Calculated properties

Crystal	Symmetry	System	Method	Energy relative to the unstrained cell [meV/atom]	Mean in-plane stress, positive in tension [GPa]
NiCo2RuSi8	#10	+1% biaxial strain in the (001) plane, other dimensions held	GFN1-xTB (tight binding)	2.835	2.914